DFT results

RPA@r²SCAN predicts that HfIn2Sn (I-4m2, #119) has an E_f of -0.1 eV/atom.